DFT results

Ga₂Li₂Se₃S (#5) was studied in HISS+SOC, where its longitudinal speed of sound in a polycrystal equals 4.325 km/s, its transverse speed of sound in a polycrystal equals 2.371 km/s and its elastic Debye temperature equals 280.2 K.
Within DFT (PBEsol), MgZnSiS4 (Imma) is found to have a longitudinal speed of sound in a polycrystal of 6.526 km/s, a transverse speed of sound in a polycrystal of 3.435 km/s and an elastic Debye temperature of 436.1 K.
ZrRuAl intermetallic (#63) was studied in DFT (PBEsol), where its longitudinal speed of sound in a polycrystal equals 5.988 km/s, its transverse speed of sound in a polycrystal equals 3.112 km/s and its elastic Debye temperature equals 404.6 K.
FePt2Zn (P4/mmm) was studied in DFT (PBEsol), where its longitudinal speed of sound in a polycrystal equals 4.666 km/s, its transverse speed of sound in a polycrystal equals 2.416 km/s and its elastic Debye temperature equals 336.4 K.
AlInBAs₃ (#8) was studied in r2SCAN meta-GGA, where its longitudinal speed of sound in a polycrystal equals 5.443 km/s, its transverse speed of sound in a polycrystal equals 3.166 km/s and its elastic Debye temperature equals 378.6 K.
Within DFT (PBEsol), Pt₄ScHfMg₂Sr₂ (#21) is found to have a longitudinal speed of sound in a polycrystal of 3.679 km/s, a transverse speed of sound in a polycrystal of 1.762 km/s and an elastic Debye temperature of 210.7 K.
Within DFT (PBEsol), BaSr₃Ni₄Si₄ (barium strontium nickel silicide) (#107) is found to have a longitudinal speed of sound in a polycrystal of 3.521 km/s, a transverse speed of sound in a polycrystal of 2.122 km/s and an elastic Debye temperature of 244.8 K.
Ga₄Ba₂Se₃STe₄ (#6) was studied in DFT (PBEsol), where its longitudinal speed of sound in a polycrystal equals 3.087 km/s, its transverse speed of sound in a polycrystal equals 1.761 km/s and its elastic Debye temperature equals 185.3 K.
SrBa₅S₂Se₄ (#12) was studied in DFT (PBEsol), where its longitudinal speed of sound in a polycrystal equals 3.955 km/s, its transverse speed of sound in a polycrystal equals 2.255 km/s and its elastic Debye temperature equals 232.4 K.
half-Heusler CoTiAs was studied in PET-OMAD-S (machine-learned potential), where its longitudinal speed of sound in a polycrystal equals 6.003 km/s, its transverse speed of sound in a polycrystal equals 3.403 km/s and its elastic Debye temperature equals 465.3 K.
SnZnCu₂Se₂S₂ (#35) was studied in DFT (PBEsol), where its longitudinal speed of sound in a polycrystal equals 4.547 km/s, its transverse speed of sound in a polycrystal equals 2.272 km/s and its elastic Debye temperature equals 275.1 K.
Within DFT (PBEsol), BaSr₇Au₄ intermetallic (#156) is found to have a longitudinal speed of sound in a polycrystal of 2.170 km/s, a transverse speed of sound in a polycrystal of 1.072 km/s and an elastic Debye temperature of 103.7 K.
CaHe₂HfF₆ (#225) was studied in PET-MAD-S 1.6 (machine-learned potential), where its longitudinal speed of sound in a polycrystal equals 4.601 km/s, its transverse speed of sound in a polycrystal equals 2.121 km/s and its elastic Debye temperature equals 284.3 K.
Within MACE-MPA-0 (machine-learned potential), Be₅Cu intermetallic (#216) is found to have a longitudinal speed of sound in a polycrystal of 9.537 km/s, a transverse speed of sound in a polycrystal of 6.030 km/s and an elastic Debye temperature of 974.6 K.
Within DFT (PBEsol), Ir4SbAs3Se4 (R3) is found to have a longitudinal speed of sound in a polycrystal of 5.215 km/s, a transverse speed of sound in a polycrystal of 3.006 km/s and an elastic Debye temperature of 378.9 K.
Within MACE-MPA-0 (machine-learned potential), ScNiSn (F-43m) is found to have a longitudinal speed of sound in a polycrystal of 4.519 km/s, a transverse speed of sound in a polycrystal of 2.303 km/s and an elastic Debye temperature of 284.5 K.
Within DFT (PBEsol), CrCo₅ intermetallic (#65) (remark: doubtful) is found to have a longitudinal speed of sound in a polycrystal of 6.534 km/s, a transverse speed of sound in a polycrystal of 3.803 km/s and an elastic Debye temperature of 577.1 K.
Within PET-OMat-S (machine-learned potential), Sr₄Ag intermetallic (#221) is found to have a longitudinal speed of sound in a polycrystal of 3.034 km/s, a transverse speed of sound in a polycrystal of 1.720 km/s and an elastic Debye temperature of 155.1 K.
GaAlSb₂ (gallium aluminum antimonide) (#26) was studied in DFT (PBEsol), where its longitudinal speed of sound in a polycrystal equals 4.343 km/s, its transverse speed of sound in a polycrystal equals 2.460 km/s and its elastic Debye temperature equals 265.6 K.
LaInZnSn intermetallic (#47) was studied in DFT (PBEsol), where its longitudinal speed of sound in a polycrystal equals 3.782 km/s, its transverse speed of sound in a polycrystal equals 2.137 km/s and its elastic Debye temperature equals 243.8 K.
TiHf₂CN₂ (#44) was studied in DFT (PBEsol), where its longitudinal speed of sound in a polycrystal equals 6.801 km/s, its transverse speed of sound in a polycrystal equals 4.076 km/s and its elastic Debye temperature equals 603.0 K.
GaVO₄ (gallium vanadate) (#216) was studied in PET-OMat-S+D3(BJ) (machine-learned potential), where its longitudinal speed of sound in a polycrystal equals 7.158 km/s, its transverse speed of sound in a polycrystal equals 2.870 km/s and its elastic Debye temperature equals 340.1 K.
Within DFT (PBEsol), Na₂LiNb₃O₆ (sodium lithium niobium oxide) (#8) is found to have a longitudinal speed of sound in a polycrystal of 6.886 km/s, a transverse speed of sound in a polycrystal of 3.995 km/s and an elastic Debye temperature of 602.0 K.
Within DFT (PBEsol), Nb₆MoSn intermetallic (#200) is found to have a longitudinal speed of sound in a polycrystal of 5.651 km/s, a transverse speed of sound in a polycrystal of 2.845 km/s and an elastic Debye temperature of 364.8 K.
LiYAuGa intermetallic (#216) was studied in MACE-MPA-0 (machine-learned potential), where its longitudinal speed of sound in a polycrystal equals 3.810 km/s, its transverse speed of sound in a polycrystal equals 1.777 km/s and its elastic Debye temperature equals 224.4 K.
Within DFT (PBEsol), GaAlIn₄As₄Sb₂ (#1) (remark: doubtful: it relaxed to a cell whose proportions differ from the given one's by over 8%) is found to have a longitudinal speed of sound in a polycrystal of 4.099 km/s, a transverse speed of sound in a polycrystal of 2.248 km/s and an elastic Debye temperature of 245.2 K.
Within DFT (PBEsol), NbTaW₄ intermetallic (#65) is found to have a longitudinal speed of sound in a polycrystal of 5.093 km/s, a transverse speed of sound in a polycrystal of 2.709 km/s and an elastic Debye temperature of 356.0 K.
Within DFT (PBEsol), Co₄Pt intermetallic (#71) is found to have a longitudinal speed of sound in a polycrystal of 5.638 km/s, a transverse speed of sound in a polycrystal of 3.018 km/s and an elastic Debye temperature of 444.7 K.
Within DFT (PBEsol), Ca4Si2SeS7 (Pm) is found to have a longitudinal speed of sound in a polycrystal of 4.887 km/s, a transverse speed of sound in a polycrystal of 2.634 km/s and an elastic Debye temperature of 310.7 K.
Within DFT (PBEsol), YLu₅Ru₄In₂ intermetallic (#139) is found to have a longitudinal speed of sound in a polycrystal of 3.924 km/s, a transverse speed of sound in a polycrystal of 2.148 km/s and an elastic Debye temperature of 262.2 K.
rock-salt indium phosphide was studied in r2SCAN meta-GGA, where its longitudinal speed of sound in a polycrystal equals 4.997 km/s, its transverse speed of sound in a polycrystal equals 2.808 km/s and its elastic Debye temperature equals 338.3 K. Experimentally, InP (F-43m) has a longitudinal speed of sound of 4.99 km/s and a Debye temperature of 420 K. Experimentally, InP (zincblende, F-43m) has a transverse speed of sound of 3.103 km/s (300 K, one of two shear modes).
Within PET-MAD-S 1.6 (machine-learned potential), Zr6MoSn (Pm-3) is found to have a longitudinal speed of sound in a polycrystal of 4.635 km/s, a transverse speed of sound in a polycrystal of 2.430 km/s and an elastic Debye temperature of 290.1 K.